Computed values

1. trigonal Al3BP3Sb (P3m1, trigonal): r²SCAN+SOC heat of formation -0.20 eV atom⁻¹